Computed values

Compound; System; Functional; Remark; Result
InGaZnO4 (amorphous, low density, 5.24 g/cm³); O atom (neighbours Zn at 1.87 Å (which has 3 O), Zn at 1.92 Å (4 O), Zn at 1.92 Å (4 O)), defect-free quenched configuration #8, spectral broadening 1 eV, measured ZnO peak used as the energy calibration standard; LAK with a full core hole on r²SCAN geometries; "not checked against measurements; a learned potential made the glass"; "peak cross-section of the O K-edge absorption (1st of 4 peaks) 0.76 Mb; peak cross-section of the O K-edge absorption (2nd of 4 peaks) 0.88 Mb; peak cross-section of the O K-edge absorption (3rd of 4 peaks) 0.63 Mb; peak cross-section of the O K-edge absorption (4th of 4 peaks) 0.37 Mb"
amorphous In-Ga-O with In:Ga = 1:5; O atom (neighbours Ga at 1.82 Å (which has 4 O), Ga at 1.89 Å (5 O), Ga at 1.97 Å (6 O)), defect-free quenched configuration #7, spectral broadening 1 eV, measured ZnO peak used as the energy calibration standard; LAK with a full core hole on r²SCAN geometries; "not checked against measurements; a learned potential made the glass"; "peak cross-section of the O K-edge absorption (1st of 4 peaks) 0.87 Mb; peak cross-section of the O K-edge absorption (2nd of 4 peaks) 0.85 Mb; peak cross-section of the O K-edge absorption (3rd of 4 peaks) 0.79 Mb; peak cross-section of the O K-edge absorption (4th of 4 peaks) 0.40 Mb"
amorphous Ga-Zn oxide (Ga:Zn = 1:1); O atom (neighbours Ga at 1.88 Å (which has 5 O), Zn at 1.96 Å (5 O), Zn at 2.00 Å (4 O), Zn at 2.13 Å (5 O)), defect-free, quenched sample 3, 1 eV broadening, energy scale calibrated to ZnO's measured peak; r²SCAN with half a core hole; "not checked against measurements; a learned potential made the glass"; "peak cross-section of the O K-edge absorption (1st of 2 peaks) 1.16 Mb; peak cross-section of the O K-edge absorption (2nd of 2 peaks) 1.03 Mb"